Q: What does r²SCAN give for an In atom (bonded to 5 O; 3.42 Å from the defect) at an O vacancy (charge +2; the missing O was bonded to 1 In, 1 Ga and 1 Zn; nearest metals Zn at 2.2 Å, Ga at 2.5 Å, In at 2.7 Å, Ga at 3.2 Å and In at 3.4 Å) in amorphous InGaZnO4 quenched at 3 K/ps (remark: such values missed their lab check, which had only other elements; a learned potential made the glass)?
A: The ¹¹⁵In quadrupolar coupling constant C_Q is -126 MHz and the EFG tensor asymmetry is 0.43.